First-principles data

r²SCAN+rVV10//rev-vdW-DF2 gives O₃ adsorbed on Rh(111) precovered with 2.5 Me-amd per nm² (1.57 nm² cell, Me-amd: N,N'-dimethylacetamidinate) (remark: the same calculation in rev-vdW-DF2 missed its lab check on clean surfaces; the energy of spin polarization is rev-vdW-DF2's; includes a transfer of charge that depends on the cell, and is probably overstated; an adsorbed state may be short-lived; only a state on top of the layer, and a chemisorbed one may have been missed; it may split as it lands; the slab's lower magnetic state isn't used) a ΔE_ads (negative for stable adsorption) of -1.30 eV.
r²SCAN+rVV10 gives the reaction O-BMe2* + NH3 → O-BMe(NH2)* + CH4 (co-reactant's ligand exchange; following O-H* + BMe3 → O-BMe2* + CH4; the grafted B is bonded to one O of the surface) on α-cristobalite SiO₂(101) surface with 4.9 single silanol groups/nm² (1.63 nm² surface cell) a vacuum-referenced highest occupied level of the unreacted slab of -7.34 eV, a slab LUMO energy relative to vacuum before the reaction step of -1.45 eV and a Δμz per cell at the TS relative to the surface before reaction (z along the outward normal) of 0.56 e Å.
rev-vdW-DF2//r²SCAN+rVV10 gives the etch step (*Si)3Si(OH) + H2O(g) + H2O(g) → (*Si)2Si(OH)2 + *SiH + H2O(g) (H2O breaking the Si-Si back bond, with a second H2O as the proton's relay) on Si(111), with one OH on each top Si atom (1.15 nm² cell) (remark: r2SCAN+rVV10 missed its lab check on barriers; a barrierless path may exist; a higher saddle may lie on the way; the saddle covers only a later part of the step) an E_act (adsorbed reactants → TS) of 2.37 eV and a transition-state energy relative to the separated reactants of 0.68 eV.
HSE06 on r²SCAN geometries gives an O atom (bonded to 4 In; 3.38 Å from the defect) at an O vacancy (charge +2; the missing O was bonded to 4 In; nearest metals In at 2.3 Å, In at 2.7 Å, In at 2.7 Å, In at 2.8 Å and In at 3.4 Å) in amorphous In-Zn oxide (In:Zn = 5:1) (remark: such values missed their lab check; a learned potential made the glass) an oxygen-17 quadrupolar coupling C_Q of 2.04 MHz.